Computed values

TASK on r²SCAN+rVV10 geometries run on short-circuited Ti(0001)/ZrO₂(001)/Ti(0001) capacitor with a polar Pca2_1 film, monodomain layer 8 cation planes thick, abrupt junctions, hcp Ti strained to be commensurate with it, P taken as the difference from cubic fluorite (remark: not checked against measurements; the film became distorted at an interface) finished: normal component of the electric field within the film (negative if directed against the polarisation) = -2.2 MV/cm
HSE06 ΔSCF on r²SCAN+rVV10 geometries run on aminated (001)-oriented monoclinic HfO₂ with surface densities of 3.8 nm⁻² for bridging NH₂ and 3.8 nm⁻² for bridging OH, surface Hf atom (bonded to 5 O and N, and to O of the adsorbate; 1.2 Å below the adsorbate-free surface's top heavy atom) beside intact adsorbed H2O, 0.95 nm⁻² coverage (remark: its lab check passed, but had no case like this; the surface is metastable, as it has a lower form; its calibration, in a metal, may not carry over; at best metastable, as a reacted form is lower; less sure for a transition metal in a compound) finished: Hf 4f7/2 binding energy (referenced to the vacuum level of the adsorbate-free surface, calibrated to one measured line) = 20.65 eV
PBEsol + transition-state theory with r²SCAN vibrations run on vacancy on the Si sublattice at the Mo/Si-terminated (110) facet of MoSi₂ (C11b), bulk-terminated surface (remark: the same calculation in r2SCAN missed its lab check on pure metals' adatoms; this ideal face wouldn't be stable in equilibrium) finished: log10 of the defect diffusion coefficient along [1̄10] in cm²/s at 300 °C = -8.3
r2SCAN meta-GGA run on amorphous In-Zn oxide (In:Zn = 1:3), Zn atom (bonded to 4 O; 3.79 Å from the defect) at an O vacancy (charge +2; the missing O was bonded to 4 Zn; nearest metals Zn at 2.2 Å, Zn at 2.4 Å, Zn at 2.5 Å, Zn at 2.8 Å and Zn at 3.5 Å) (remark: not checked against measurements; a learned potential made the glass; without the cell's charged background, about 0.2 eV higher per unit of positive charge; with the core hole its sign may differ) finished: initial-state Zn 1s binding energy relative to the average for zinc in the defect-free film = -0.32 eV, defect-induced initial-state shift in the Zn 1s binding energy of the same atom = 0.00 eV
r²SCAN+rVV10//rev-vdW-DF2 run on dissociation step *SiF₃CH₃ → *CH₃ + *SiF₃ on the (0001) facet of Ti₅Si₃ terminated by both Si and Ti (remark: not checked against measurements; run without spin, with rev-vdW-DF2's change with spin added; the program warned about an electronic state) finished: energy change of the surface reaction, each species adsorbed on its own = -1.01 eV
PW6B95-D3(BJ)//ωB97X-D3(BJ) run on the gas-phase ligand exchange Ti(CH3)2Cp2 + BH3 → TiH(CH3)Cp2 + BH2CH3 (remark: not checked against measurements) finished: activation enthalpy ΔH‡ at 298 K for the singlet pathway from isolated reactants = -13.0 kJ/mol
RPBE run on Cu_Si at the coincidence-site-lattice interface between Si-terminated CoSi₂(111) and N-terminated wurtzite AlN(0001̄), one solute atom per 1.10 nm², with AlN strained 0.7% and 0.7% to fit a 9:13 surface-cell match at 13.9° rotation (remark: the same calculation in r2SCAN missed its lab check; an idealized interface, with no sites tried inside the AlN; the conductor would break within itself first; includes a transfer of charge that parted faces wouldn't have) finished: Rice-Wang change in cleavage work per impurity atom (negative when embrittling), impurity left on the AlN side of the cleaved interface = 0.66 eV
r²SCAN on HSE06 geometries run on m-zirconium oxide, complex formed by Ge on the Zr site and Sc on the Zr site, charge 0, spin 1/2, about C1 symmetry, nucleus: O with 1 Ge at 1.86 Å and 1 Zr at 2.17 Å, with the most spin (remark: a lower, rearranged state exists) finished: ¹⁷O quadrupole coupling constant = 8.70 MHz, Voronoi spin population of the atom = 0.534 electrons
rev-vdW-DF2 run on CH₂C adsorbed on the Rh (100) facet finished: sum of net atomic Bader charges over the adsorbate = -0.39 e, ΔΦ upon adsorption (1 adsorbate per 1.16 nm²) = -0.23 eV, maximum harmonic vibrational wavenumber of the adsorbate = 3045 cm^-1
HSE06 hybrid DFT run on O vacancy in the vicinity of the a-SiO₂/a-ZrO₂ interface, with the Fermi level at the a-ZrO₂ VBM and O₂ molecules as reference state, 0.6 Å into a-ZrO₂ from interface 2, bonds to 1 silicon and 2 zirconium (remark: one site in one model; includes a wider rearrangement of the stack; not converged with the cell's size; not checked against measurements) finished: formation energy (q = -1) = 10.85 eV
RPBE on r²SCAN geometries run on nickel monoaluminide (No. 221), Sb diffusing by the vacancy mechanism, starting from an Sb_Ni–V_Ni pair, whose minimum-energy arrangement puts Sb on the Al sublattice (remark: not checked against measurements; an upper bound; activation energies built on it missed their lab check) finished: 3D migration barrier = 2.23 eV, maximum saddle-point energy of the dopant-moving jumps, with the lowest dopant–vacancy pair as zero = 1.09 eV
DFT (PBEsol) run on trinickel aluminide (No. 221), L1_2 structure, uniaxial tension along [110], all other stress components relaxed finished: d(Ni–Al) of the most stretched bond at tensile strain ε = 0% = 2.491 angstrom, d(Ni–Al) of the most stretched bond at tensile strain ε = 1% = 2.515 angstrom, d(Ni–Al) of the most stretched bond at tensile strain ε = 2.5% = 2.553 angstrom, d(Ni–Al) of the most stretched bond at tensile strain ε = 5% = 2.615 angstrom, d(Ni–Al) of the most stretched bond at tensile strain ε = 6.2% = 2.646 angstrom, d(Ni–Al) of the most stretched bond at tensile strain ε = 7.5% = 2.677 angstrom
r2SCAN meta-GGA run on β-trisilicon tetranitride, complex formed by C on the Si site and a Si-site vacancy, energetically preferred configuration in each charge state (remark: the spin is unsure; not checked against measurements) finished: relaxation volume in charge state 0 = -1.9 Å³
one-shot HSE06 on r²SCAN+rVV10 orbitals and geometries run on a free-standing (101) film of 6 cation layers cut from tetragonal (P42/nmc) Hf0.5Zr0.5O2, indexed on a 3.6 × 3.6 × 5.2 Å cell, Hf and Zr in alternate planes, bare, doped with 2 Sc for Hf and 1 O vacancy per 45 Å² cell, dopants in the middle layers (remark: not checked against measurements; the doped film is only metastable; includes a rearrangement of a face) finished: solution energy of scandium for host + bixbyite Sc₂O₃ → Sc-doped host + monoclinic HfO₂ = 0.325 eV per Sc
DFT (PBEsol) run on molybdenum (No. 229), randomly placed W atoms on Mo sites, 12.0 defects per 100 lattice sites finished: r.m.s. atomic displacement √⟨u²⟩ relative to the lattice sites = 0.00 angstrom, max. principal strain vs. ideal crystal of equal volume, any cell, ±2 % points = 0.2 %
r²SCAN on HSE06 geometries run on wurtzite aluminium nitride (No. 186), complex formed by C on the N site and O on the N site, charge -1, spin 1/2, about Cs symmetry, nucleus: Al with 3 N at 1.90 to 1.95 Å and 1 O at 2.02 Å, with the most spin, mean of 2 alike (remark: this charge is never the stable one) finished: ²⁷Al nuclear quadrupole coupling constant (NQCC) = 8.39 MHz, Voronoi spin population of the atom = 0.208 electrons
r²SCAN ΔSCF on r²SCAN+rVV10 geometries run on (2×2)-O_fcc/Ir(111) at θ_O = 0.25, surface Ir atom (bonded to 9 Ir, and to Ti and I of the adsorbate; 1.2 Å below the adsorbate-free surface's top heavy atom; one of 2 alike) beside intact adsorbed TiI4, 0.98 nm⁻² coverage (remark: its lab check passed, but had no case like this; at best metastable, as a reacted form is lower; a bond of the surface opens) finished: Ir 4f7/2 core-level binding energy relative to E_F (calibrated against one experimental peak) = 60.39 eV, Ir 4f7/2 chemical shift referenced to the substrate's own Ir 4f7/2 line = -0.42 eV, Ir 4f7/2 initial-state shift vs. the substrate line = -0.44 eV, relaxation contribution to the Ir 4f7/2 chemical shift with respect to the substrate peak = 0.02 eV
optB88-vdW//rev-vdW-DF2 run on dissociation of adsorbed SiHCl₃ into adsorbed SiHCl₂ and Cl on the Si-terminated C54-TiSi₂(111) surface precovered with 4.4 CH₃CH(CH₃)O/nm², surface cell area 1.36 nm² (remark: the same calculation in rev-vdW-DF2 missed its lab check on clean surfaces' barriers; the surface itself rearranges; the layer rearranges into a lower form than its reference; the layer has a lower arrangement that the search missed; counts from the reactant's rearranged layer; the search may have missed a lower arrangement of the layer; the barrier may be too low, as DFT didn't follow the whole path; a lower path may have been missed) finished: activation energy (E_a) relative to the adsorbed reactant state = 1.62 eV
TASK on r²SCAN geometries run on SnO2 (P42/mnm) with As on 2.08% of the Sn sites (5.7×10²⁰ cm⁻³), periodic array of neutral dopants, at the undoped r2SCAN lattice, no spin-orbit coupling (remark: not checked against measurements) finished: electron–dopant scattering potential (rms matrix element × cell volume) for states 0.57 Å⁻¹ apart and 1.07 eV from the band edge = 290 eV Å³
HISS run on cubic indium monophosphide (No. 216), Na on the In site, total magnetization (μB): 0 for q = 0, 1 for q = -1 (remark: the spin is unsure; one vibration describes it poorly; from an extrapolated curve; such values missed their lab check) finished: HR factor, q = 0, starting at the q = -1 geometry = 46
r2SCAN meta-GGA run on titanium(IV) carbide (No. 225), Re on the Ti site, Δμ_i ≤ 0 and vacancy E_f ≥ 0 as the only bounds on the rich limits, no limits from other compounds (remark: not checked against measurements) finished: heat of solution of bulk rhenium at the Ti-rich limit = 0.72 eV, heat of solution of bulk rhenium at the C-rich limit = -0.08 eV
r2SCAN meta-GGA run on wurtzite gallium mononitride (No. 186), complex formed by Al on the Ga site and a Ga-site vacancy, charge -2, C1 symmetry, atom: the defect's Al, with 4 N as neighbours finished: ω_E (stiffest axis, all other atoms clamped) = 521 cm^-1, single-atom vibrational frequency along the axis of intermediate stiffness with all other atoms frozen = 452 cm^-1, lowest principal Einstein frequency of the atom with the rest of the lattice held fixed = 428 cm^-1
LAK ΔSCF on r²SCAN geometries run on amorphous In-Zn oxide (In:Zn = 1:2), Zn atom (neighbours O at 1.89, 1.96, 1.99 and 2.00 Å; nearest metal Zn at 2.92 Å; 2.22 Å from the defect) at an O vacancy (charge +2; the missing O was bonded to 2 In and 2 Zn; nearest metals Zn at 2.2 Å, In at 2.5 Å, In at 2.6 Å, Zn at 2.7 Å and Zn at 3.1 Å) (remark: not checked against measurements; a learned potential made the glass; without the cell's charged background, about 0.2 eV higher per unit of positive charge) finished: XPS chemical shift ΔE_b of the Zn 2p level relative to its mean in the defect-free film = 0.08 eV
r2SCAN meta-GGA run on ScAl (No. 221), S trapped at a vacancy of Sc (remark: not checked against measurements) finished: common logarithm of the vacancy content per matrix atom that puts half of the S in S–vacancy complexes at 100 °C = -8.5, common logarithm of the vacancy content per matrix atom that puts half of the S in S–vacancy complexes at 400 °C = -5.4, common logarithm of the vacancy content per matrix atom that puts half of the S in S–vacancy complexes at 800 °C = -3.9
HSE06 ΔSCF on r²SCAN geometries run on amorphous In-Ga-Zn oxide (In:Ga:Zn = 5:1:3), In atom (with a share of the trapped electrons; neighbours O at 2.15, 2.17, 2.26 and 2.60 Å; nearest metal Zn at 2.61 Å; 3.01 Å from the defect) at interstitial H (charge -1; as a hydroxyl; nearest metals Zn at 2.4 Å, Zn at 2.5 Å, In at 2.7 Å, In at 3.0 Å and Zn at 3.1 Å) (remark: not checked against measurements; a learned potential made the glass; it may ionize in a larger cell; metals trap two of the electrons, and in HSE06 such forms are almost never as stable as charge +1; without the cell's charged background, about 0.2 eV higher per unit of positive charge) finished: XPS chemical shift ΔE_b of the In 3d level relative to its mean in the defect-free film = -1.14 eV
RPBE//r²SCAN+rVV10 run on Si(100)-(2×1):Br with one Br per dimer atom, etch step (*Si)2(*SiBr)SiBr + MeOH(g) → (*Si)2(*SiBr)Si(OCH3) + HBr(g) (MeOH replacing Br), 1.18 nm² surface cell (remark: r2SCAN+rVV10 missed its lab check on barriers) finished: E(TS) − E(adsorbed reactants) = 1.73 eV, transition-state energy relative to the separated reactants = 1.80 eV, activation energy of the reverse reaction starting from the adsorbed products = 1.52 eV, overall energy barrier (largest increase from any state to a subsequent one, including desorption) = 1.80 eV
DFT (PBEsol) run on nickel monosilicide (No. 62), randomly placed Ru atoms on Ni sites, 6.2 defects per 100 lattice sites, i.e. 12% of the Ni sublattice (remark: a cell changed shape, which a film might not allow) finished: r.m.s. atomic displacement √⟨u²⟩ relative to the lattice sites = 0.08 angstrom, max. principal strain vs. ideal crystal of equal volume, any cell, ±2 % points = 5.5 %
ωB97M-V/SMD//B3LYP-D4 run on Zr–O bond cleavage in Zr(OH)F₂-OZr(OH)₃ (a cluster model of ZrO₂) by HF in aqueous solution, 3 additional explicit waters, etchant concentration 1 mol/L, via initial coordination of the entering group to the metal (remark: this method missed its lab check; includes the metal's uptake of water; the metal may hold too few waters; forms with a further bridge, which can be much lower, were left out) finished: G(reactant complex) − G(separated reactants) at 25 °C = -84.7 kJ/mol, Gibbs energy of activation for TS1 measured from the separated reactants (Zr-F formation and H transfer, 25 °C) = -66.9 kJ/mol, relative Gibbs energy of intermediate 1 (bond intact, new group other than H2O on the metal center, 25 °C, separated reactants = 0) = -142.5 kJ/mol, ΔG of TS2 vs. separated reactants (H transfer, 25 °C) = -90.6 kJ/mol, Gibbs energy of the 2nd intermediate with respect to the infinitely separated reactants at 25 °C (bond retained, new group other than water coordinated to the metal) = -145.3 kJ/mol, ΔG‡ for Zr-O bond cleavage via TS3 measured from the separated reactants at 25 °C = -91.9 kJ/mol
r²SCAN ΔSCF on r²SCAN+rVV10 geometries run on bare CoSi2(111), ending in a Si-Co-Si trilayer, Cl atom (in Cl2MoO; bonded to Mo) of reacted MoOCl4 (split into Cl2MoO (on Co and Si), Cl (on Si) and Cl (on Co and Si)), coverage 0.91 per nm² (remark: its lab check passed, but had no case like this; other products may be lower) finished: Cl 2p3/2 core-level binding energy relative to E_F (calibrated against one experimental peak) = 197.73 eV
ωB97M-V//ωB97X-D3(BJ) run on intermediate of the gas-phase protolysis Pt(CH3)2CpCl + HCl → Pt(CH3)CpCl2 + CH4, S = 0, reacting bonds present: only the original Pt-C and the newly formed H-C (remark: not checked against measurements) finished: 298 K enthalpy referenced to the isolated reactants = 133.6 kJ/mol
PBE0-D3(BJ)//ωB97X-D3(BJ) run on entrance-channel complex of the protolysis InF₃(g) + (CH₃)₂NNH₂(g) → In(CH₃N(CH₃)NH)F₂(g) + HF(g), S = 0 (remark: not checked against measurements) finished: 298 K enthalpy referenced to the isolated reactants = -153.0 kJ/mol
HSE06 on r²SCAN geometries run on amorphous mixed oxide of indium, gallium and zinc in the atomic proportions 1:1:2, O atom (bonded to 1 Ga and 3 Zn; 2.56 Å from the defect) at an O vacancy holding two H (charge 0; as two H on metals; the missing O was bonded to 2 In and 2 Zn; nearest metals Zn at 1.8 Å, In at 2.2 Å, In at 2.4 Å, Zn at 2.6 Å and Ga at 3.3 Å) (remark: such values missed their lab check; a learned potential made the glass) finished: ¹⁷O NMR quadrupolar coupling parameter C_Q = 2.44 MHz